DFT results

When an O vacancy with added 2 H near the interface of amorphous Al2O3 on amorphous InGaZnO4 (1.2 Å into the amorphous Al2O3 from interface 1) is calculated with HISS (remark: one site in one model; the passivant doesn't stay bonded at the defect; includes a wider rearrangement of the stack; an unsure charge correction; its depth differs with its charge; the same calculation in HSE06 missed its lab check), the transition level above valence band of amorphous InGaZnO4 (+4/+2) is 3.24 eV.
We ran TASK on model 2 of the a-SiO$_{2}$/a-InGaZnO$_{4}$ interface with a nearby oxygen vacancy (mixed Ga/In/Zn coordination (1/1/1), 2.3 Å inside a-InGaZnO$_{4}$ from interface 1) (remark: one site in one model; one charge is only metastable; the glass itself may hold the carrier; the defect moves or rebonds away from this site; includes a wider rearrangement of the stack; not converged with the cell's size; an unsure charge correction; a lower structure may be missing; the same calculation in HSE06 missed its lab check) and found that its transition level above valence band of amorphous InGaZnO4 (+2/0) is 2.64 eV.